formula  space group  system  method  remark  result
monoclinic Cs3La3TeS5  Cm  -  PET-OMAD-S (machine-learned potential)  -  isotropic shear modulus μ (Hill approximation) 14.53 GPa; VRH-averaged elastic modulus E 37.92 GPa; highest phonon frequency at q = 0 for the cell used in the calculation 212.2 1/cm; mixing energy relative to CsLaS2 and CsLaTe2 in the R-3m structure -0.067 meV per atom; Poisson's ratio (Voigt–Reuss–Hill average) 0.305; polycrystalline longitudinal sound velocity 3.348 km s⁻¹
tetragonal WMo3N2 (tungsten molybdenum nitride)  P-4m2  neutral nitrogen interstitial, 24-atom cell  DFT (PBEsol)  -  density of electronic states g(E) within roughly 0.4 eV on either side of the Fermi level 0.513 states/eV per atom
AgNCO  P21/m  -  rev-vdW-DF2  -  50th-percentile optical transition energy 5.087 eV
monoclinic YPt2In intermetallic  P2_1/m  (010) facet, 10.9 Å film  HSE06 hybrid DFT  -  WF 4.10 eV
tetragonal Sc2BiO2 (scandium bismuth oxide)  I4/mmm  -  WC  -  density of electronic states g(E) within roughly 0.2 eV on either side of the Fermi level 0.113 states/eV per atom
tetragonal BeZnTe2 (beryllium zinc telluride)  I-42d  -  PET-OMAD-S+D3(BJ) (machine-learned potential)  -  elastic stiffness c44 42.77 GPa; Poisson's ratio (Voigt–Reuss–Hill average) 0.268; polycrystalline longitudinal sound velocity 4.235 km s⁻¹; v_t (polycrystal) 2.385 km s⁻¹; Debye temperature derived from elastic moduli 274.1 K
tetragonal Zr4In2AlGa intermetallic  P4/mmm  -  r2SCAN-L  -  calculated band-gap energy 0.00 eV
tetragonal Sc5PdGa4 intermetallic  P4/mmm  (110) facet, 4.7 Å film  r2SCAN meta-GGA  -  nearest-neighbor distance averaged over all atoms 2.809 Å; film thickness measured between the outermost atomic centers 2.713 Å; shortest nearest-neighbor distance 2.657 Å
tetragonal Ti2Pt9In intermetallic  P4/mmm  -  r2SCAN+SOC  -  density of electronic states g(E) within roughly 0.4 eV on either side of the Fermi level 0.398 states/eV per atom
CdHg3S2Te2  R3m  -  DFT-LDA  doubtful: it includes the strain energy of another functional's geometry  formation enthalpy -0.21 eV per atom
tetragonal RhPdIn2 intermetallic  P4/mmm  -  r2SCAN meta-GGA  -  a-axis lattice constant 3.139 Å; cell parameter along the c axis 6.885 Å
tetragonal Mn2Fe3Pt2Ni3 intermetallic  P4mm  -  r2SCAN meta-GGA  not the ground state  formation enthalpy -0.24 eV per atom
cubic CrCo3S4 (chromium cobalt sulfide)  P-43m  -  r2SCAN meta-GGA  -  a-axis lattice constant 5.082 Å; crystallographic density D_x 4.517 g/cm³; nearest-neighbor distance averaged over all atoms 2.164 Å; mean nearest-neighbour (NN) distance of cobalt for a coordination number of 4 2.185 Å
orthorhombic Mg2La3Au3Sn intermetallic  Amm2  (010) facet, 19.6 Å film  HSE06 hybrid DFT  -  WF 3.04 eV
trigonal NbSn3S7Se  P3m1  arsenic-on-selenium substitution, 1 in 4  HSE06+D3(BJ)  -  density of electronic states g(E) within roughly 0.4 eV on either side of the Fermi level 0.136 states/eV per atom
In6AlPSb6  P1  Pb substituting for In (site 3 of 3), 1 in 12  DFT-LDA  doubtful: it includes the strain energy of another functional's geometry  ΔE_sub 0.87 eV
cubic Laves phase TaCr2  -  lead-on-chromium substitution, 1 in 16  LAK  doubtful: it includes the strain energy of another functional's geometry  ΔE_sub 2.26 eV
perovskite InCrO3  -  -  PBEsol+DMFT  not the ground state  highest long-lived on-site d-electron moment in the paramagnetic (PM) phase 2.910 μ_B; largest instantaneous d-electron local moment 3.049 μ_B
tetragonal Co5CuGa4 intermetallic  P4/mmm  -  DFT (PBEsol)  -  elastic stiffness c13 165.4 GPa; elastic stiffness c33 277.2 GPa; elastic stiffness c44 129.6 GPa; maximum atom-resolved spin moment 0.368 μ_B; Poisson's ratio (Voigt–Reuss–Hill average) 0.308; polycrystalline longitudinal sound velocity 5.839 km s⁻¹
tetragonal Nb7Ru intermetallic  I4/mmm  -  DFT (PBEsol)  -  density of electronic states g(E) within roughly 0.2 eV on either side of the Fermi level 0.783 states/eV per atom; isotropic shear modulus μ (Hill approximation) 69.85 GPa; VRH-averaged elastic modulus E 187.9 GPa; elastic stiffness c11 288.2 GPa; elastic stiffness c12 179.8 GPa; elastic stiffness c13 140.8 GPa
orthorhombic In2SnO5 (indium tin oxide)  Cmcm  (001) facet, 15.7 Å film  DFT-LDA  -  calculated smallest valence-to-conduction band gap at the same k-point 1.333 eV
monoclinic Sb2AsSe2  C2/m  -  r2SCAN+D3(BJ)  -  calculated energy separation between the highest filled and lowest empty states 0.122 eV
orthorhombic Ti5In intermetallic  Amm2  (010) facet, 4.4 Å film  HSE06 hybrid DFT  doubtful: it includes the strain energy of another functional's geometry  surface energy γ 1.80 J m⁻²
orthorhombic In2AlN2P  Imm2  -  HSE06 hybrid DFT  -  density of electronic states g(E) within roughly 0.2 eV on either side of the Fermi level 0.092 states/eV per atom
monoclinic AlInGa4Te3S3  Cm  -  PET-OMat-S+D3(BJ) (machine-learned potential)  -  formation enthalpy -0.50 eV per atom
chalcopyrite CuInSe2  I-42d  Ni substituting for Cu, 10% Ni  r2SCAN meta-GGA  doubtful: the run may have ended in a false, metastable or unconverged electronic or spin state  a-axis lattice constant 5.792 Å; cell parameter along the c axis 11.71 Å; average distance from the impurity site to the 4 nearest atoms 2.383 Å; change in cell volume per atom -0.016 %
monoclinic Sc2Zr2Fe2Si3Ge  Cm  -  r2SCAN meta-GGA  -  crystallographic density D_x 5.551 g/cm³; nearest-neighbor distance averaged over all atoms 2.463 Å; a-axis lattice constant 9.893 Å; lattice constant b 3.931 Å; cell parameter along the c axis 9.515 Å; cell angle beta (conventional cell) 119.0 °
orthorhombic SrSn2Te3 (strontium tin telluride)  Pmc2_1  germanium-on-tin substitution (6-fold site), 1 in 8  HSE06 hybrid DFT  -  calculated largest gap near E_F 0.809 eV; calculated energy separation between the highest filled and lowest empty states 0.809 eV
orthorhombic Co3Ni3Si4 (cobalt nickel silicide)  Pmm2  gold-on-nickel substitution (next to 2 Co, 3 Ni and 6 Si), 1 in 12  rMS-RPBEl  -  density of electronic states g(E) within roughly 0.4 eV on either side of the Fermi level 0.566 states/eV per atom; electron spin polarization in an energy window around E_F -15.30 %; net spin magnetization integrated over the cell 9.267 μ_B; maximum atom-resolved spin moment 1.206 μ_B
CsO3Br  R3m  (11-20) surface, 9.7 Å film  HISS+SOC  -  calculated smallest valence-to-conduction band gap at the same k-point 6.836 eV
güggenite (MgCu2O3)  -  iridium-on-magnesium substitution, 1 in 8  DFT (PBEsol)  -  maximum atom-resolved spin moment 0.242 μ_B
hexagonal La2AsSb (11-20) surface  P6_3/mmc  4.4 Å film  MACE-MPA-0 (machine-learned potential)  -  surface energy γ 0.73 J m⁻²